{"formula": "Cs2Rb2KCuSb2", "sg": "R-3m", "xc": "DFT-PBEsol", "theoretical band gap [eV]": 0.80}
{"formula": "Sn3Pb5O8", "sg": "Cm", "xc": "GW (G0W0 from r2SCAN)", "theoretical band gap [eV]": 2.44}
{"formula": "Sr4Ru2CoNiSi4", "sg": "Aem2", "xc": "optPBE-vdW", "theoretical band gap [eV]": 0.00}
{"formula": "PbTi3O7", "sg": "P21/m", "case": "uniaxial strain ε = +3% along [010]", "xc": "DFT-HSE06", "theoretical band gap [eV]": 3.31}
{"formula": "Cd7BeS6Se2", "sg": "P3m1", "case": "under biaxial strain of +2% in the (11-20) plane", "xc": "DFT-HSE06", "theoretical band gap [eV]": 1.45}
{"formula": "Ag2CdZn3Ga2S8", "sg": "P1", "xc": "DFT-HSE06", "theoretical band gap [eV]": 2.67}
{"formula": "Ag2CuAl2", "sg": "I4/mmm", "case": "cell parameters taken from Ag2CuIn2", "xc": "HISS", "theoretical band gap [eV]": 0.00}
{"formula": "V3Se4Te2", "sg": "P3m1", "case": "spin polarization neglected", "xc": "DFT (LDA)", "theoretical band gap [eV]": 0.00}
{"formula": "BaEr2CoO5", "sg": "Immm", "xc": "PBEsol+DMFT", "remark": "4f levels left out", "theoretical band gap [eV]": 1.38}
{"formula": "TiSn2O6", "sg": "P-31m", "xc": "DFT (LDA)", "theoretical band gap [eV]": 2.22}
{"formula": "Ta2NiSi3", "sg": "Fmmm", "case": "cell parameters taken from Zr2NiSi3", "xc": "DFT-PBEsol", "theoretical band gap [eV]": 0.00}
{"formula": "21R-carborundum", "case": "uniaxial strain ε = -1% along [1-100]", "experiment": "unstrained SiC (21R, R3m): band gap 2.86 eV (exciton energy gap, at 4.2 or 6 K)", "xc": "GFN1-xTB (tight binding)", "theoretical band gap [eV]": 2.10}
{"formula": "Ti3AsO2", "sg": "P-3m1", "case": "cell parameters taken from Ti3PO2", "xc": "DFT-HSE06", "theoretical band gap [eV]": 0.00}
{"formula": "InGa5Al2P2As6", "sg": "Fmm2", "case": "under biaxial strain of -3% in the (001) plane", "xc": "GLLB-SC", "theoretical band gap [eV]": 1.60}
{"formula": "C7H9NO2S", "sg": "P1", "case": "+1.5% biaxial strain parallel to (100), zero out-of-plane strain", "xc": "HSE06+D3(BJ)", "theoretical band gap [eV]": 5.17}
{"formula": "TiPt2S6", "sg": "R-3", "case": "at 3 GPa", "xc": "HSE06+D3", "theoretical band gap [eV]": 1.22}
{"formula": "LaAlP2O6", "sg": "R-3m", "case": "under 15 GPa pressure", "xc": "AM05", "theoretical band gap [eV]": 3.03}
{"formula": "TaIr", "sg": "Pnma", "case": "cell parameters taken from TaCo", "xc": "r2SCAN+rVV10", "theoretical band gap [eV]": 0.00}
{"formula": "MgZnS2", "sg": "Pmc21", "case": "-3.6% uniaxial strain along [010], other dimensions held", "xc": "DFT-HSE06", "theoretical band gap [eV]": 3.88}
{"formula": "La2Sb", "sg": "I4/mmm", "experiment": "band gap 0 eV (a metal, no gap)", "xc": "revTPSS", "theoretical band gap [eV]": 0.00}
{"formula": "CuAlSe2", "sg": "R3m", "experiment": "CuAlSe2 (I-42d): band gap 2.6 eV", "xc": "PBE0", "theoretical band gap [eV]": 0.86}
{"formula": "HfZr2S3Se3", "sg": "Cm", "case": "+1.6% biaxial strain parallel to (001), zero out-of-plane strain", "xc": "vdW-DF-cx", "theoretical band gap [eV]": 0.76}
{"formula": "SbGaO2Se", "sg": "P4mm", "case": "under biaxial strain of -0.75% in the (001) plane", "xc": "r2SCAN0", "theoretical band gap [eV]": 2.61}
{"formula": "V2InGe", "sg": "P4/mmm", "xc": "PBEsol+DMFT", "theoretical band gap [eV]": 0.00}